compound	symmetry	method	result
rhombohedral BaPb<sub>2</sub>P<sub>2</sub>O<sub>8</sub>	#160	PBEsol	volume 13.9 Å3/atom
monoclinic Au<sub>6</sub>Sn<sub>5</sub>	#15	MS-B86bl	density of states within about 0.4 eV of the Fermi energy 0.362 states/eV per atom
tetragonal Co<sub>2</sub>PtAl<sub>3</sub>	#123	r2SCAN	volume 12.3 Å3/atom
BaPbZn2O2S2	P3m1	B3LYP	calculated lowest direct band-gap energy E<sub>dir</sub> 3.749 eV